Computed values

At the r2SCAN meta-GGA level, the (110) surface of Ru4FeGa5 (space group P4/mmm) (6.3 Å film) (remark: doubtful) shows a vacuum work function of 4.8 eV.
At the HSE06 hybrid DFT level, Li_i^0 in CuBi3O6 (space group P2/m, No. 10) (40-atom cell, from the pure elements) (remark: doubtful: it includes the strain energy of another functional's geometry) shows a ΔEf of -1.4 eV.
At the r2SCAN meta-GGA level, the (11-20) surface plane of ordered Cd0.8Zn0.2S0.8Te0.2 (space group R3m, No. 160) (8.3 Å film) shows an EA of 4.0 eV.
According to mBEEF, O_i^0 in Mo6PtAl (space group P-4m2, No. 115) (32-atom cell, from the pure elements) (remark: doubtful: it includes the strain energy of another functional's geometry) has a ΔEf of 0.2 eV.
According to DFT (PBEsol), LiCu2TaS4 (space group P-42m) (remark: doubtful) has a directionally averaged hole effective mass (harmonic mean) of 0.842 m₀.
At the DFT (PBEsol) level, Mn substituting for Al in B2 CoAl (space group Pm-3m) (1 in 16) shows a ΔE_sub of 1.3 eV.
At the r²SCAN+rVV10 level, HfNiSi (space group R-3m) shows a formation energy per atom of -0.6 eV per atom.
According to DFT (PBEsol), the (010) surface of Cu3BiSe4 (space group Pmn21) (13.7 Å film) has a vacuum work function of 4.8 eV.
According to r2SCAN meta-GGA, the (100) surface plane of BeHgZn3Te5 (space group Imm2, No. 44) (8.5 Å film) has a surface formation energy of 0.3 J m-2.
At the SevenNet-l3i5 (machine-learned potential) level, Pd_Hg in stannite-type Cu2HgGeS4 (1 in 4) shows a ΔE_sub of 0.2 eV.
According to DFT (PBEsol), the (10-10) surface plane of Fe4Co (space group P-3m1, No. 164) (4.2 Å film) (remark: doubtful: the cells may differ in a second way, such as a distortion that only some of them made, so their differences needn't come from the stated change) has a vacuum work function of 4.7 eV.
At the r²SCAN+D3(BJ)-ATM level, the (100) surface plane of La5Ir2Zn5 (space group C2/m, No. 12) (17.2 Å film) shows a vacuum work function of 2.6 eV.